With B2GP-PLYP-D3(BJ)//ωB97X-D3(BJ), we obtain for the gas-phase dissociative electron attachment e⁻ + Se(iPr)Cl → Se(iPr) + Cl⁻ (remark: not checked against measurements) a 0 K thermochemical limit for the reaction of -0.87 eV.
Calculations on the Fe(CO)3⁻ + I dissociation channel of electron attachment to an isolated FeI(CO)3 molecule with B2GP-PLYP-D3(BJ)//ωB97X-D3(BJ) (remark: not checked against measurements; a ground state's spin is unsure; spin-contaminated) yield a 0 K thermochemical limit for the reaction of 1.13 eV.
Calculations on the SnH2I⁻ + I dissociation channel of electron attachment to an isolated SnH2I2 molecule with ωB97M-V//ωB97X-D3(BJ) (remark: not checked against measurements) yield a 0 K thermochemical limit for the reaction of -0.11 eV.
With PBE0-D3(BJ)//ωB97X-D3(BJ), we obtain for the electron-attachment-induced cleavage of vapor-phase InHBr2 into neutral InHBr and the atomic bromine anion (remark: not checked against measurements) a 0 K thermochemical limit for the reaction of 0.10 eV.
Calculations on the gas-phase dissociative electron attachment e⁻ + BCl2(dmae) → BCl(dmae) + Cl⁻ (dmae: 2-dimethylaminoethoxo) with PBE0-D3(BJ)//ωB97X-D3(BJ) (remark: not checked against measurements) yield a 0 K thermochemical limit for the reaction of 1.52 eV.
Calculations on the IrOBr2⁻ + O dissociation channel of electron attachment to an isolated IrO2Br2 molecule with CCSD(T)//ωB97X-D3(BJ) (remark: not checked against measurements; a large triples correction) yield a 0 K thermochemical limit for the reaction of 0.45 eV.
With B2GP-PLYP-D3(BJ)//ωB97X-D3(BJ), we obtain for the gas-phase ion-pair formation e⁻ + Re(NMe2) → Re⁺ + NMe2⁻ + e⁻ (remark: not checked against measurements) a 0 K thermochemical limit for the reaction of 9.71 eV.
Calculations on the gas-phase dissociative electron attachment e⁻ + HfFCl3 → HfFCl2⁻ + Cl with r2SCAN-D4//ωB97X-D3(BJ) (remark: not checked against measurements) yield a 0 K thermochemical limit for the reaction of 4.17 eV.
With CCSD(T)//ωB97X-D3(BJ), we obtain for the gas-phase dissociative ionization e⁻ + HfCl3(SMe) → HfCl2(SMe)⁺ (rearranged) + Cl + 2 e⁻ (remark: not checked against measurements) a 0 K thermochemical limit for the reaction of 12.48 eV.
Calculations on the gas-phase dissociative ionization e⁻ + IrO2Br → IrOBr + O⁺ + 2 e⁻ with CCSD(T)//ωB97X-D3(BJ) (remark: not checked against measurements; some of this molecule's thresholds have a large triples correction; spin-contaminated) yield a 0 K thermochemical limit for the reaction of 18.52 eV.
Calculations on the gas-phase ion-pair formation e⁻ + W(CO)4(CNMe) → W(CO)3(CNMe)⁻ + CO⁺ + e⁻ (CNMe: methyl isocyanide) with r2SCAN-D4//ωB97X-D3(BJ) (remark: not checked against measurements) yield a 0 K thermochemical limit for the reaction of 14.15 eV.
Calculations on the gas-phase ion-pair formation e⁻ + SiMe2(OMe) → SiMe(OMe)⁺ + CH3⁻ + e⁻ with CCSD(T)//ωB97X-D3(BJ) (remark: not checked against measurements) yield a 0 K thermochemical limit for the reaction of 10.08 eV.